First-principles data

Compound, Symmetry, Case, Functional, Remark, Formation enthalpy [eV]
ordered Sn0.1875Si0.8125, #8, "neutral Si vacancy (site 12 of 13), 48-site supercell, μ_Si at the Si-rich limit", DFT-HSE06, doubtful: it includes the strain energy of another functional's geometry, 1.55
Cu2HfSe4Tl2, #12, "neutral Tl vacancy, 27-atom cell, μi = μi(pure element)", DFT-HSE06, doubtful: it includes the strain energy of another functional's geometry, 0.85
Mg7YZn5, #8, "neutral Mg vacancy (next to 6 Mg, 2 Y and 4 Zn), 26-atom cell, μi = μi(pure element)", r²SCAN-L, doubtful: it includes the strain energy of another functional's geometry, 0.83
BeGeHgSe4, #82, "neutral Ge antisite on the Be site, 35-atom cell, μi = μi(pure element)", MACE-MPA-0 (machine-learned potential), doubtful, 1.58
La3P2, #166, "neutral P vacancy, 35-site supercell, μ_P at the P-rich limit", SevenNet-l3i5 (machine-learned potential), -, 3.64
Rh5PtAl6, Cmmm, "neutral Rh vacancy (site 3 of 3), 36-atom cell, from the pure elements", DFT-HSE06, doubtful: it includes the strain energy of another functional's geometry, 2.39
Nb4Ru5Zn, #123, "neutral Nb antisite on the Ru site (next to 8 Nb and 6 Ru), 40-atom cell, μi = μi(pure element)", DFT-r2SCAN, -, -0.35
Ca8BiSb5, I-4, "neutral Ca interstitial, 28-atom cell, from the pure elements", PET-MAD-S 1.6 (machine-learned potential), -, 0.14
Al4CuPt, #12, "neutral Al vacancy (next to 1 Cu and 3 Pt), 36-atom cell, μi = μi(pure element)", DFT-PBEsol, doubtful, 2.35
CaZn2P2, P-3m1, "neutral Ca-on-Zn antisite, 30-atom cell, from the pure elements", DFT (LDA), doubtful: it includes the strain energy of another functional's geometry, -0.88
CoLaNi, #187, "neutral H interstitial, 24-atom cell, μi = μi(pure element)", DFT-HSE06, doubtful: it includes the strain energy of another functional's geometry, -0.35
Y3PO3, P-1, "neutral O vacancy (site 3 of 3), 28-atom cell, from the pure elements", DFT-HSE06, doubtful: it includes the strain energy of another functional's geometry, 6.63